Simulation summary

Compound  System  Theory  Remark  Result
Ga-N bond breaking by HF(aq) plus H3O⁺(aq) in GaN modeled as a Ga(OH)2(H2O)-NHGa(OH)2(H2O) cluster  3 further explicit waters, etchant at 1 mol/L, its parts already together, a path on which the metal first binds the new group  LC-ωPBE-D3(BJ)/SMD//B3LYP-D4  this method missed its lab check; the metal has fewer neighbors than in many solids, so may react far more easily than its film; the metal may hold too few waters; ωB97M-V's barriers on metals are below measured ones; forms with a further bridge, which can be much lower, were left out  activation free energy at 25 °C (largest rise from the reactants or any earlier minimum) 76.6 kJ/mol; log10 of the Eyring rate constant per bond (s⁻¹) at 25 °C and 1 M preassociated etchant -0.6
GeH3–SnH3 + H2O (aqueous Ge–Sn cleavage, GeSn cluster model)  3 further explicit waters, in pure water, direct path with no adduct  r2SCAN-D4/SMD//B3LYP-D4  this method missed its lab check  activation free energy at 25 °C (largest rise from the reactants or any earlier minimum) 129.4 kJ/mol; decadic logarithm of the Eyring–Polanyi rate per bond in s⁻¹ at 25 °C in neat water -9.9